DFT results

1. HgGaTeI, Ge_Ga defect in a sheet, 1 in every 9 substituted: HISS (remark: doubtful) E_vac − E_CBM 4.27 eV
2. monoclinic LaRuSn(0 0 1) surface (C2/m), 9.9 Å thick film: DFT (r2SCAN) D(E) averaged from about 0.2 eV below to about 0.2 eV above EF 0.369 states/eV per atom
3. GaS (Pnnm), (100) surface, 10.4 Å film: r²SCAN+D3(BJ) (remark: doubtful: it includes the strain energy of another functional's geometry) γ_surf 0.25 J m-2
4. Zr2ZnSi (Amm2), (010) surface, 9.5 Å film: rev-vdW-DF2 work function φ 3.99 eV
5. hexagonal Zr6IrTeSe (P-62c): PET-OMat-S (machine-learned potential) volume per atom 21.1 A^3/atom
6. monoclinic Y2PbTe4(0 0 1) surface (C2/m), 6.8 Å thick film: MACE-MPA-0 (machine-learned potential) γ_surf 0.52 J m-2
7. monoclinic Ga2Al3BAs6 (Pm): DFT (r2SCAN) lattice parameter a 6.791 angstrom, b-axis lattice constant 3.908 angstrom, unit-cell edge length c 9.603 angstrom
8. La2Ni (C2/m), (110) surface, 3.5 Å film: DFT-PBEsol γ_surf 1.05 J m-2
9. tetragonal Sc2ZnGa (P4/mmm), Al_Ga defect, 1 in every 8 substituted: DFT-PBEsol D(E) averaged from about 0.4 eV below to about 0.4 eV above EF 0.649 states/eV per atom
10. rhombohedral Al4C3 (R-3m), F substituting for C (6-fold site), 1 in 21: PBEsol+D3(BJ) (remark: doubtful: it includes the strain energy of another functional's geometry) substitutional energy -0.94 eV
11. trigonal Ti2Mo2SeTe7 (P3m1), P_Te defect (site 2 of 7), 1 in every 21 substituted: r²SCAN+rVV10 substitutional energy 0.62 eV
12. orthorhombic NaLiY2F8 (Cmcm), neutral Vac_F defect (next to 2 Y), 24-atom host supercell: DFT (r2SCAN) M_tot per cell 1 Bohr magnetons, maximum site-projected spin moment 0.074 Bohr magnetons
13. monoclinic InGa3Se3S (Pm), 2D form, 2-layer-thick film: SCAN+rVV10 (remark: doubtful) ionization potential (IP) 5.70 eV
14. orthorhombic Sr3Mg9Zn2 (Immm), neutral Vac_Sr defect (17-fold site), 42-atom supercell, referenced to the pure elements: hybrid DFT (HSE06) (remark: doubtful: it includes the strain energy of another functional's geometry) energy of formation 1.50 eV
15. cubic MnRuIrGe (F-43m): DFT (r2SCAN) volume per atom 13.6 A^3/atom
16. Rb2AgNbS4 (Fddd), (010) surface, 10.1 Å film: rev-vdW-DF2 ionization potential (IP) 4.97 eV